DFT results

## ScPtSi3 in Cmmm, No. 65
DFT-r2SCAN results
field gradient Vzz (Pt): -11.1 ×10²¹ V/m²
field gradient's asymmetry (Pt): 0.02

## MnRhIr2 in I4/mmm, No. 139
DFT-r2SCAN results
field gradient Vzz (Ir): 3.78 ×10²¹ V/m²
field gradient's asymmetry (Ir): 0.00
quadrupole coupling size (Ir): 74.6 MHz
highest NQR line (Ir): 37.3 MHz

## LaIr3Sn2 in P6/mmm, No. 191
DFT-r2SCAN results
field gradient Vzz (Ir): 8.15 ×10²¹ V/m²
field gradient's asymmetry (Ir): 0.61

## Sc2FeAu in P4/mmm, No. 123
DFT-r2SCAN results
field gradient Vzz (Fe): 0.43 ×10²¹ V/m²

## Hf2Ni2Ir2ZnAl in P-4m2, No. 115
DFT-r2SCAN results
field gradient Vzz (Ir): -0.94 ×10²¹ V/m²
field gradient's asymmetry (Ir): 0.82
quadrupole coupling size (Ir): 18.6 MHz
highest NQR line (Ir): 10.3 MHz

## Ta2VPt in P42/mmc, No. 131
DFT-r2SCAN results
field gradient Vzz (V): -0.35 ×10²¹ V/m²

## TiPt3 in P63/mmc, No. 194
DFT-r2SCAN results
field gradient Vzz (Pt): 9.16 ×10²¹ V/m²
field gradient's asymmetry (Pt): 0.36

## Ta2NbAu in P4/mmm, No. 123
DFT-r2SCAN results
field gradient Vzz (Au): -19.6 ×10²¹ V/m²
field gradient's asymmetry (Au): 0.00
quadrupole coupling size (Au): 259 MHz
highest NQR line (Au): 129 MHz

## Cu2AuSnSe4 in I-42m
DFT-r2SCAN results
field gradient Vzz (Au): 1.82 ×10²¹ V/m²
field gradient's asymmetry (Au): 0.00

## Ru5AuGa6 in Immm, No. 71
DFT-r2SCAN results
field gradient Vzz (Au): -9.47 ×10²¹ V/m²
field gradient's asymmetry (Au): 0.81
quadrupole coupling size (Au): 125 MHz
highest NQR line (Au): 69.1 MHz

## CsHgPuS3 in Cmcm, No. 63
r²SCAN+rVV10 results
field gradient Vzz (Hg): -26.1 ×10²¹ V/m²
field gradient's asymmetry (Hg): 0.14

## SrMgIrGe2 in I-4m2, No. 119
DFT-r2SCAN results
field gradient Vzz (Ir): -2.14 ×10²¹ V/m²
field gradient's asymmetry (Ir): 0.00
quadrupole coupling size (Ir): 42.2 MHz
highest NQR line (Ir): 21.1 MHz

## AuCd3 in P63cm, No. 185
DFT-r2SCAN results
field gradient Vzz (Au): -7.37 ×10²¹ V/m²
field gradient's asymmetry (Au): 0.06
quadrupole coupling size (Au): 97.5 MHz
highest NQR line (Au): 48.8 MHz

## Au2PdGa in P4/mmm, No. 123
DFT-r2SCAN results
field gradient Vzz (Au): -15.3 ×10²¹ V/m²
field gradient's asymmetry (Au): 0.05
quadrupole coupling size (Au): 202 MHz
highest NQR line (Au): 101 MHz

## Cu2AuAsSe4 in I-42m, No. 121
DFT-r2SCAN results
field gradient Vzz (Au): 8.12 ×10²¹ V/m²
field gradient's asymmetry (Au): 0.00

## SrCaAu2As2 in P-3m1
DFT-r2SCAN results
field gradient Vzz (Au): 43.5 ×10²¹ V/m²
field gradient's asymmetry (Au): 0.00
quadrupole coupling size (Au): 576 MHz
highest NQR line (Au): 288 MHz

## Ag3IrCl8 in C222, No. 21
r²SCAN+rVV10 results
field gradient Vzz (Ir): -6.47 ×10²¹ V/m²
field gradient's asymmetry (Ir): 0.02
quadrupole coupling size (Ir): 128 MHz
highest NQR line (Ir): 63.8 MHz

## LaYIr2P2O2 in P4mm, No. 99
DFT-r2SCAN results
field gradient Vzz (Ir): 1.73 ×10²¹ V/m²
field gradient's asymmetry (Ir): 0.11
quadrupole coupling size (Ir): 34.0 MHz
highest NQR line (Ir): 17.1 MHz

## BaAgAu2Si in P4/mmm, No. 123
DFT-r2SCAN results
field gradient Vzz (Au): -32.9 ×10²¹ V/m²
field gradient's asymmetry (Au): 0.18
quadrupole coupling size (Au): 435 MHz
highest NQR line (Au): 219 MHz

## Pt3In8Ga in Pm-3m, No. 221
DFT-r2SCAN results
field gradient Vzz (Pt): -2.05 ×10²¹ V/m²
field gradient's asymmetry (Pt): 0.00

## 6H-perovskite Ba3MgIr2O9
DFT-r2SCAN results
field gradient Vzz (Ir): 20.2 ×10²¹ V/m²
field gradient's asymmetry (Ir): 0.04

## Cu4Ag3Au2 in C2/m
DFT-r2SCAN results
field gradient Vzz (Au): 2.87 ×10²¹ V/m²
field gradient's asymmetry (Au): 0.51
quadrupole coupling size (Au): 37.9 MHz
highest NQR line (Au): 19.8 MHz

## YCu2Au4 in I4/mmm, No. 139
DFT-r2SCAN results
field gradient Vzz (Au): 16.7 ×10²¹ V/m²
field gradient's asymmetry (Au): 0.17
quadrupole coupling size (Au): 221 MHz
highest NQR line (Au): 111 MHz

## Y7Pd2Pt2 in Imm2, No. 44
DFT-r2SCAN results
field gradient Vzz (Pt): -20.6 ×10²¹ V/m²
field gradient's asymmetry (Pt): 0.81